First-principles data

As1 In3 P1 Sb1 in Pm, neutral arsenic antisite on the indium site (As_{In}) (site 1 of 6), 24-atom cell, from the pure elements
functional: PET-OMAD-S (machine-learned potential)
formation enthalpy: 1.2 eV

GaAlAsSb in R3m, neutral Al-on-As antisite, 28-atom cell, from the pure elements
functional: PBE
formation enthalpy: 2.7 eV

α-Al2O3 in R-3c, neutral vacancy on the oxygen sublattice (V_{O}), 40-atom cell, Al-rich
functional: PBEsol
remark: doubtful: it includes the strain energy of another functional's geometry
formation enthalpy: 1.8 eV

strontium sulfide SrS2 in I4/mcm, neutral sulfur self-interstitial (S_{i}), 24-atom cell, S-rich
functional: PBEsol
formation enthalpy: 1.5 eV

tantalum niobium vanadium nitride Ta3Nb4VN8 in Cm, neutral vanadium antisite on the niobium site (site 4 of 4), 32-atom cell, from the pure elements
functional: PBE
remark: doubtful: it includes the strain energy of another functional's geometry
formation enthalpy: 0.3 eV

laffittite (AgHgAsS3), neutral vacancy on the silver sublattice (V_{Ag}), 36-atom cell, from the pure elements
functional: PET-OMat-S+D3(BJ) (machine-learned potential)
formation enthalpy: 0.6 eV

hafnium zirconium nitride Hf3Zr2N5 in Immm, neutral vacancy on the nitrogen sublattice (V_{N}) (site 2 of 3), 30-atom cell, from the pure elements
functional: r²SCAN
remark: doubtful: it includes the strain energy of another functional's geometry
formation enthalpy: 3.6 eV

MoCrAl intermetallic in I4mm, neutral vacancy on the chromium sublattice (V_{Cr}), 27-atom cell, from the pure elements
functional: RPBE
remark: doubtful: it includes the strain energy of another functional's geometry
formation enthalpy: 1.4 eV